## Co$_7$Ge in Pmm2, orthorhombic
r2SCAN results
shear modulus: 84 GPa
Young's modulus: 222 GPa

## Cr$_4$O$_5$F$_2$ in P$\bar{1}$, triclinic
r2SCAN+U+rVV10 results
shear modulus: 92 GPa
Young's modulus: 235 GPa

## HAsO3 in C2/c
r2SCAN+D4 results
shear modulus: 41 GPa
Young's modulus: 105 GPa

## Co$_2$UGe$_2$ in I4/mmm, tetragonal
r2SCAN results
shear modulus: 70 GPa
Young's modulus: 180 GPa

## VCuO$_2$ in C2/m, monoclinic
r2SCAN+U results
shear modulus: 51 GPa
Young's modulus: 138 GPa

## Al$_4$YLa in F$\bar{4}$3m, cubic
r2SCAN results
shear modulus: 51 GPa
Young's modulus: 125 GPa

## P$_3$N$_3$F$_6$ in Pnma, orthorhombic
r2SCAN results
shear modulus: 4 GPa
Young's modulus: 11 GPa

## Ni29Ir2O32 in Cm
r2SCAN+U results
shear modulus: 97 GPa
Young's modulus: 252 GPa

## Nb3Sn in P4/mmm
r2SCAN results
shear modulus: 39 GPa
Young's modulus: 108 GPa
experiment: Nb3Sn (A15, Pm-3n): Young's modulus 130 GPa (polycrystal, 300 K, reacted layer, about 1-2 at.% Cu, slightly Sn-poor, vibrating reed)

## Ag$_2$CsI$_3$ in P$\bar{4}$m2, tetragonal
r2SCAN+rVV10 results
shear modulus: 6 GPa
Young's modulus: 17 GPa

## Li$_3$TaO$_4$ (lithium orthotantalate) in Pmn2$_1$, orthorhombic
r2SCAN results
shear modulus: 31 GPa
Young's modulus: 80 GPa

## TiV2MoO10 in P4/n
r2SCAN+rVV10 results
shear modulus: 38 GPa
Young's modulus: 88 GPa

## VTi$_5$C$_3$ in C2/m, monoclinic
r2SCAN results
shear modulus: 120 GPa
Young's modulus: 301 GPa

## Mg2In3 in Cmmm
r2SCAN+rVV10 results
shear modulus: 21 GPa
Young's modulus: 55 GPa

## PbCsSi$_2$O$_4$Cl in P$\bar{3}$m1, trigonal
r2SCAN results
shear modulus: 10 GPa
Young's modulus: 27 GPa

## Rb2Lu2Ti3O10 in Pbca
r2SCAN results
shear modulus: 52 GPa
Young's modulus: 131 GPa